Calculated properties

When a surface Hf atom (bonded to 3 O and 3 F, and to F of the adsorbate; 2.7 Å below the adsorbate-free surface's top heavy atom) beside intact adsorbed HF on a-HfO2 (6.7 F/nm²) (adsorbate coverage of 0.84 per nm²) is calculated with HSE06 ΔSCF on r2SCAN+rVV10 geometries (remark: its lab check passed, but had no case like this; one small patch, and a learned potential made the glass; the surface is metastable, as it has a lower form; its calibration, in a metal, may not carry over; at best metastable, as a reacted form is lower; a bond of the surface opens; less sure for a transition metal in a compound), the Hf 4f7/2 binding energy (referenced to the vacuum level of the adsorbate-free surface, calibrated to one measured line) is 22.74 eV.